Calculated properties

Task: estimate the r2SCAN with semicore states result for an O atom (bonded to 1 In and 3 Zn at 1.90 to 2.13 Å) in amorphous InGaZnO4 of low density (4.75 g/cm³) (defect-free, quenched sample 2) (remark: such values missed their lab check; a learned potential made the glass).
Answer: nuclear quadrupole coupling constant C_Q of ¹⁷O 2.93 MHz